Calculated properties

gas-phase abstraction reaction of RuCl₂(CO)₃ with CH₃ to give RuCl(CO)₃ and CH₃Cl
functional: transition-state theory with Eckart tunneling on PW6B95-D3(BJ)//ωB97X-D3(BJ) (ωB97X-V for some structures)
remark: not checked against measurements
log10 of the high-pressure-limit rate constant (cm³ molecule⁻¹ s⁻¹) at 100 °C: -15.2
log10 of the high-pressure-limit rate constant (cm³ molecule⁻¹ s⁻¹) at 200 °C: -14.8
log10 of the high-pressure-limit rate constant (cm³ molecule⁻¹ s⁻¹) at 300 °C: -14.5
log10 of the high-pressure-limit rate constant (cm³ molecule⁻¹ s⁻¹) at 400 °C: -14.3

non-crystalline InGaZnO₄, O atom (of those within 4 Å) whose 1s level changes most at an O vacancy (charge +2)
functional: LAK with a full core hole on r²SCAN geometries
remark: such values missed their lab check; a learned potential made the glass; some sites include a lasting rearrangement of the glass
centroid shift of the O K-edge X-ray absorption, same atom with versus without the defect, mean over 11 sites bonded to 1 In, 1 Ga and 2 Zn: -0.15 eV

c-BN, Mn-on-B substitution (Mn_B), charge 0, spin 2, about D2d symmetry, nucleus: N with 4 B at 1.56 to 1.58 Å, 3.01 Å from the atom with the most spin, mean of 12 alike
functional: HSE06 hybrid DFT
remark: the ground state is unsure
¹⁴N isotropic hyperfine coupling constant: 0.17 MHz
¹⁴N anisotropic hyperfine constant b (A∥ = a + 2b): 0.21 MHz
¹⁴N NQCC: 0.26 MHz
asymmetry parameter of the electric-field-gradient (EFG) tensor: 0.56
integrated spin magnetization in the atom's Voronoi volume: 0.003 electrons
p contribution to the site's PAW-sphere spin magnetisation: 0.002 electrons

SnF₄ (001), ligand transfer F* + AlCl(CH3)2 → CH3* + AlFCl(CH3), which hands CH3 to a top Sn atom (originally bonded to 6 F), simulation cell with a 1.65 nm² cross-section parallel to the surface
functional: transition-state theory on r²SCAN+rVV10
remark: this method missed its lab check on barriers; a higher saddle may lie on the way; the barrier may be largely the molecule's release from another site
base-10 logarithm of the forward rate per unoccupied site in s⁻¹, from the gas at 1 Torr, 150 °C: 1.9
base-10 logarithm of the forward rate per unoccupied site in s⁻¹, from the gas at 1 Torr, 250 °C: 1.3
base-10 logarithm of the forward rate per unoccupied site in s⁻¹, from the gas at 1 Torr, 350 °C: 0.9
log10 of the rate coefficient in s⁻¹ for crossing the activation barrier from the adsorbed state, 150 °C: 4.8
log10 of the rate coefficient in s⁻¹ for crossing the activation barrier from the adsorbed state, 250 °C: 6.1
log10 of the rate coefficient in s⁻¹ for crossing the activation barrier from the adsorbed state, 350 °C: 6.9